Computed values

Ga2InAsSb2 in Imm2, +1.5% uniaxial strain parallel to [001] | PET-MAD-S 1.6 (machine-learned potential) | V/N: 28.9 Å³ per atom
ScPd2Ga in P63/mmc | HSEsol | density of states within about 0.2 eV of the Fermi energy: 0.559 states/eV per atom
ZrTiHf2O8 in C222 | GAM | formation energy from the elements: -2.94 eV per atom
K3ScCl6 in R-3 | MACE-MPA-0 (machine-learned potential) (remark: without LO-TO splitting) | highest-frequency Γ mode without LO–TO splitting: 268 cm-1
In3AlNSb3 in Amm2, [010]–[001] shear strain: +1.5% | HSE06 | density of states within about 0.2 eV of the Fermi energy: 0.148 states/eV per atom | strain energy: 0.629 meV per atom | shearing stress (τ): 0.463 GPa
TiPtCuZn in I-4m2 | HSE06 | theoretical band gap Eg: 0.00 eV
CaZn2As2 in P-3m1, -1% biaxial strain in the (0001) plane | r²SCAN | effective mass of electrons: 0.30 m_e
strontium aluminosilicate (SrAl2Si2O8) in P-3 | HSE06 (remark: without LO-TO splitting) | highest-frequency Γ mode without LO–TO splitting: 1186 cm-1
MoSiSb in I4mm | r²SCAN | density of states within about 0.2 eV of the Fermi energy: 0.464 states/eV per atom | average Fermi velocity: 6.594 10⁵ m/s | isotropically averaged Drude plasma energy: 6.023 eV | Drude plasma frequency for light polarized in the basal plane: 5.621 eV | c-axis Drude plasma frequency: 6.756 eV | mean ρ0 × λ over crystal directions: 10.20 10⁻¹⁶ Ω m²
Cd3GeI8 in R-3m | rVV10 | V/N: 36.8 Å³ per atom
PbGe5 in P63mc | r²SCAN | theoretical density: 6.157 g/cm³ | average nearest-neighbor distance: 2.507 Å | cell length a: 4.139 Å | cell length c: 20.74 Å | average nearest-neighbor distance at the 4-coordinate Pb site: 2.666 Å
Cu2ZnHfSe4 in I-42m | r²SCAN (remark: doubtful) | hole eff. mass (directional harmonic avg.): 1.604 m_e
VMoP2 in Pmc21 | r²SCAN | theoretical band gap Eg: 0.00 eV
BaSrMgTe3 in Cmcm | PBEsol (remark: without LO-TO splitting) | highest-frequency Γ mode without LO–TO splitting: 266 cm-1
Ta4WMoAg2 in Amm2, on the lattice of Ta4WMoRu2 | r²SCAN | theoretical band gap Eg: 0.00 eV
Mg2Hg2S3Se in P3m1 | r²SCAN | V/N: 25.2 Å³ per atom